Ga1 N1, O_i, charge +1, 1 unpaired electron, no free-carrier scattering, 1e20 defects/cm³, averaged over directions | r²SCAN + T-matrix and Boltzmann transport (remark: this method missed its lab check on dopants that give free carriers; the defect's scattering is probably a little low; leaves out scattering by the defect's spin or reorientation) | lattice thermal conductivity at 300 K (free paths limited by boundaries to 20 nm) 16.7 W/(m K) | lattice thermal conductivity at 300 K (free paths limited by boundaries to 100 nm) 38.0 W/(m K) | lattice thermal conductivity at 300 K (free paths limited by boundaries to 1000 nm) 75.5 W/(m K)
monoclinic HfO2 (P21/c), La on Hf's site, charge 0, spin 1/2, about C1 symmetry, nucleus: O with 1 O at 2.10 Å and 4 Hf at 2.19 to 2.46 Å, 2.1 Å from the atom with the most spin | r²SCAN on HSE06 geometries | quadrupole coupling eQVzz/h of ¹⁷O -6.48 MHz | net spin on the atom (in its Voronoi cell) 0.425 electrons
dissociative electron attachment to gas-phase ZnClI yielding ZnI⁻ + Cl | CCSD(T)//ωB97X-D3(BJ) (remark: not checked against measurements) | thermochemical threshold energy at 0 K 2.07 eV
O-covered Re(0001) (8.6 O atoms per nm² on the terrace), etch step *ReO + *O → ReO2(g) (the Re is an adatom, and takes O from the terrace), 1.05 nm² cell | r²SCAN+rVV10 (remark: not checked against measurements) | reaction energy (to the adsorbed product in its lowest form found) -0.02 eV
Ti3AlC2 (P63/mmc) | RPBE (remark: not checked against measurements) | ballistic conductance per area (across the (0001) plane) 0.168 ×10¹⁵ S/m² | ballistic conductance per area (across the (10-10) plane) 0.452 ×10¹⁵ S/m² | ballistic conductance per area (across the (11-20) plane) 0.438 ×10¹⁵ S/m² | ballistic conductance per area (across the (10-11) plane) 0.448 ×10¹⁵ S/m² | ballistic conductance per area (mean over all planes) 0.374 ×10¹⁵ S/m²
gaseous Ir(EtCp)(C2H4), name: (ethylcyclopentadienyl)(ethylene)iridium | ωB97M-V without VV10//ωB97X-D3(BJ) (remark: not checked against measurements) | mean static electronic polarizability 20.3 Å³
H-covered 4H-SiC(0001), reaction H* + H* → H2(g) (recombinative desorption) at two neighbouring top atoms (Si-H and Si-H), 0.98 nm² cell | RPBE//r²SCAN+rVV10 (remark: not checked against measurements) | reaction energy (to the separated products) 2.85 eV
tetragonal (P42/nmc) Hf0.5Zr0.5O2 with S on 3.12% of the anion sites, stress-free, one quasi-random Hf16Zr16O62S2 cell | DFT (r2SCAN) (remark: not checked against measurements; the tetragonal cell is distorted, and is tetragonal only on average) | shortest edge of the pseudocubic cell 5.123 Å | middle edge of the pseudocubic cell 5.140 Å | longest edge of the pseudocubic cell 5.293 Å
bixbyite Y2O3, diffusion of the Ti_Y-V_Y complex, path: the lowest for long-range travel, charge -2 | DFT (PBEsol) (remark: not checked against measurements) | migration barrier 2.63 eV
the gas-phase reaction iPr-dad → CH3CH(CH3)NCHCHNH + CH3CHCH2, iPr-dad: 1,4-diisopropyl-1,4-diazabutadiene | ωB97M(2)//PBE0-D3(BJ) (remark: not checked against measurements) | reaction enthalpy at 298 K 97.0 kJ/mol
freestanding (110)-oriented tetragonal ZrO2 (P42/nmc) thin film with a thickness of 6 cation layers, indexed on a 3.6 × 3.6 × 5.2 Å cell, with 2 HCl taken up on each face per 26 Å² cell | r²SCAN+rVV10 (remark: not checked against measurements; it may have no barrier to the lower form; only metastable) | mean bond length in cation layer 1 (counted from the surface, mean of both faces) 2.211 Å | mean bond length in cation layer 2 (counted from the surface, mean of both faces) 2.171 Å | mean bond length in cation layer 3 (counted from the surface, mean of both faces) 2.156 Å
gaseous Mo(NMe2)2, name: bis(dimethylamido)molybdenum | ωB97M-V//ωB97X-D3(BJ) (remark: not checked against measurements) | vertical ionization energy 6.53 eV | adiabatic ionization energy 5.84 eV | vertical electron affinity 0.45 eV | adiabatic electron affinity 0.59 eV | anion vertical detachment energy 0.61 eV
hydroxylated α-Al2O3 (0001) facet with bridge-bonded OH at a surface concentration of 15.3/nm², C atom (in C2H5Al; bonded to 3 H and C) of the adsorbed product of the step O-H* + O-AlEt2* → (O)2AlEt* + C2H6 (earlier: AlEt3 monomer binds at O-H and loses Et as C2H6), coverage 0.73 per nm² | r²SCAN ΔSCF on r²SCAN+rVV10 geometries (remark: its lab check passed, but had no case like this; the product may have lower forms) | core-level C 1s binding energy (from the vacuum level of the adsorbate-free surface, calibrated to one measured line) 289.27 eV
amorphous gallium zinc oxide with an atomic Ga:Zn ratio of 5:1, O atom (bonded to 3 Ga; 3.95 Å from the defect) at an O vacancy (charge +2; the missing O was bonded to 2 Ga and 2 Zn; nearest metals Ga at 2.2 Å, Ga at 2.4 Å, Zn at 2.5 Å, Zn at 2.7 Å and Ga at 3.0 Å) | DFT (r2SCAN) (remark: such values missed their lab check; a learned potential made the glass; includes a lasting rearrangement of the glass) | quadrupole coupling C_Q of ¹⁷O 4.97 MHz | field-gradient asymmetry η 0.22
the aqueous cleavage of the Sb-O bond of Sb(OH)2-OSb(OH)2 (a cluster model of the native oxide of a III-V compound of Sb) by water, 3 further explicit waters, in pure water, associative path | ωB97M-V/SMD//B3LYP-D4 (remark: this method missed its lab check; in ωB97M-V/SMD it lies below a neighboring minimum, so is no barrier from that side) | Gibbs energy of the second transition state relative to the separated reactants (H transfer, 25 °C) 65.7 kJ/mol
gaseous Nb(OMe)2, name: dimethoxoniobium | binary-encounter-Bethe (BEB) theory on Hartree-Fock orbitals with an ωB97M-V threshold (remark: not checked against measurements; Hartree-Fock's electronic state may differ from DFT's) | electron-impact ionization rate coefficient (Maxwellian electrons, kT = 2 eV) 1e-15 m³/s | electron-impact ionization rate coefficient (Maxwellian electrons, kT = 3 eV) 5.1e-15 m³/s | electron-impact ionization rate coefficient (Maxwellian electrons, kT = 5 eV) 2.4e-14 m³/s | electron-impact ionization rate coefficient (Maxwellian electrons, kT = 10 eV) 1e-13 m³/s
single ruthenium adatom on ruthenium (0001) with a quarter-monolayer nitrogen coverage | DFT (PBEsol) (remark: not checked against measurements; functionals disagree on its spin; the added element's arrangement is assumed) | hopping diffusion barrier in the easiest direction 0.275 eV
bare W(110) surface, reaction AlMe3 → AlMe2* + Me* (AlMe3 = trimethylaluminium) at a full inhibitor layer of bis(dimethylamino)dimethylsilane (bound by SiMe2(NMe2)2 → SiC4H12N* + C2H6N*; 1.3 per nm²), less one molecule per cell,, 1.48 nm² cell, gas at 10 Pa | transition-state theory on optB88-vdW//r²SCAN+rVV10 (remark: not checked against measurements; from a constrained structure, not a true saddle; the product can fall back, so it assumes a further step that takes 1 s; with estimated vibrations) | log10 of the net rate per site in s⁻¹, ignoring competing reactions (150 °C) 0.8 | log10 of the net rate per site in s⁻¹, ignoring competing reactions (250 °C) 0.6 | log10 of the net rate per site in s⁻¹, ignoring competing reactions (350 °C) 0.4
gas-phase ligand exchange Co(acac)2 + BH3 → CoH(acac) + BH2OC(CH3)(CHC(CH3)(O)), acac: acetylacetonate | ωB97X-D3(BJ) | transition-state entropy at 298 K and 1 bar (relative to the separated reactants, quartet path, step 1 of 2) -144.3 J/(mol K) | zero-point contribution to the transition-state enthalpy (relative to the separated reactants, quartet path, step 1 of 2) 14.0 kJ/mol
amorphous In-Ga-Zn oxide (In:Ga:Zn = 1:1:2), Zn atom (bonded to 4 O; 3.39 Å from the defect) at an O vacancy holding one H (charge +1; as H on metal; the missing O was bonded to 1 In, 1 Ga and 2 Zn; nearest metals Zn at 1.6 Å, In at 2.0 Å, Ga at 2.5 Å, Zn at 3.1 Å and Zn at 3.3 Å) | LAK on r²SCAN geometries (remark: such values missed their lab check; a learned potential made the glass; includes a lasting rearrangement of the glass) | quadrupole coupling C_Q of ⁶⁷Zn 25.7 MHz
aqueous conversion of [CeCl(OH)(H2O)6]⁺ (dodecahedral, doublet) to [CeCl(OH)(H2O)5]⁺ (pentagonal bipyramidal, doublet), balanced by liquid water | PBE0-D3(BJ)/SMD//B3LYP-D4 with no outer waters (remark: not checked against measurements) | standard Gibbs energy change at 25 °C 0.3 kJ/mol
Si nitride Si-N scission by H3PO4 (SiF3-NH2 cluster, aqueous phase), 3 further explicit waters, etchant at 1 mol/L, associative path | LC-ωPBE-D3(BJ)/SMD//B3LYP-D4 (remark: this method missed its lab check) | Gibbs energy of the reactant complex relative to the separated reactants (25 °C) 31.0 kJ/mol | Gibbs energy of the first intermediate relative to the separated reactants (adduct, 25 °C) 15.9 kJ/mol | Gibbs energy of the second intermediate relative to the separated reactants (adduct, 25 °C) -41.1 kJ/mol | Gibbs energy of the third transition state relative to the separated reactants (Si-O forms, 25 °C) -11.2 kJ/mol | Gibbs energy of the third intermediate relative to the separated reactants (adduct, 25 °C) -60.1 kJ/mol | Gibbs energy of the fourth transition state relative to the separated reactants (Si-N breaks and 4 H transfers, 25 °C) 10.8 kJ/mol
first transition state in the aqueous cleavage of the Si-Si bond of Si(SiH3)(OH)2-SiH3 (a cluster model of silicon) by OH⁻ with N(CH3)4⁺, 3 further explicit waters, etchant at 1 mol/L, its parts already together, associative path; at this point: Si-O forms | B3LYP-D4/C-PCM | Si-Si distance (bond to the leaving group) 2.337 Å | magnitude of the imaginary frequency 99 cm-1 | Si-O distance (forming bond) 2.393 Å | angle between the forming bond and the bond to the leaving group 75 degrees
the gas-phase dissociation CF3COMe → CH3C(O)CF2 + F, parent molecule: 1,1,1-trifluoroacetone | CCSD(T)//ωB97X-D3(BJ) (remark: not checked against measurements) | bond dissociation energy at 0 K 5.03 eV